Hf₃Ru₂CoAs₃ (Amm2) was studied in MACE-MPA-0 (machine-learned potential), where its lowest ω_opt(Γ) (< 0 if imaginary) equals 43.49 1/cm. Hf₂TiGeO₈ (P2/m) (in the unit cell of Hf₂SnGeO₈) was studied in DFT (PBEsol), where its lowest ω_opt(Γ) (< 0 if imaginary) equals -220.7 1/cm, its ⟨ε∞⟩ equals 5.541 and its n∞ (orientational average) equals 2.354. Within PET-MAD-S 1.6 (machine-learned potential), AgY₂Zn₈In (Pmmm) is found to have a lowest ω_opt(Γ) (< 0 if imaginary) of 55.20 1/cm. Within MACE-MPA-0 (machine-learned potential), CuGaBS₄ (I-4) is found to have a lowest ω_opt(Γ) (< 0 if imaginary) of 97.36 1/cm. TeTiO4 (Cmmm) was studied in SevenNet-l3i5 (machine-learned potential), where its lowest ω_opt(Γ) (< 0 if imaginary) equals -314.3 1/cm. PtS (P42/mmc) (+5.4% shear strain between [110] and [001]) was studied in DFT (PBEsol), where its lowest ω_opt(Γ) (< 0 if imaginary) equals 106.5 1/cm. NbTaC (P3m1) was studied in DFT (PBE), where its lowest ω_opt(Γ) (< 0 if imaginary) equals 144.1 1/cm. cubic NaTaO3 (Pm-3m) (+1% biaxial strain in the (001) plane) was studied in DFT-LDA (remark: doubtful), where its lowest ω_opt(Γ) (< 0 if imaginary) equals -103.1 1/cm. Within DFT (PBEsol), ordered Ge₀.₅Si₀.₅C (R3m) is found to have a lowest ω_opt(Γ) (< 0 if imaginary) of 202.9 1/cm. ThCr2Si2-type YIr₂Si₂ (at 3 GPa) was studied in DFT-LDA, where its lowest ω_opt(Γ) (< 0 if imaginary) equals 114.5 1/cm. Within DFT (PBEsol), ordered Sc₀.₅In₀.₅N (R-3m) (-1.5% [0001] uniaxial strain) is found to have a lowest ω_opt(Γ) (< 0 if imaginary) of 140.0 1/cm and a ⟨ε∞⟩ of 9.076. Within DFT (PBE), C15 CaPt₂ (Fd-3m) is found to have a lowest ω_opt(Γ) (< 0 if imaginary) of 68.08 1/cm. Within GFN1-xTB (tight binding), ordered Sn₀.₁₂₅Si₀.₈₇₅ (Amm2) is found to have a lowest ω_opt(Γ) (< 0 if imaginary) of 46.89 1/cm. Within PET-OMAD-S+D3(BJ) (machine-learned potential), Cd6S5Se (P-4m2) is found to have a lowest ω_opt(Γ) (< 0 if imaginary) of 30.39 1/cm. FePI (Pmn21) (on the lattice of FeAsI) was studied in DFT (PBEsol), where its lowest ω_opt(Γ) (< 0 if imaginary) equals 97.29 1/cm. Li₂CuAs (Fm-3m) was studied in r2SCAN+D3(BJ), where its lowest ω_opt(Γ) (< 0 if imaginary) equals 64.39 1/cm.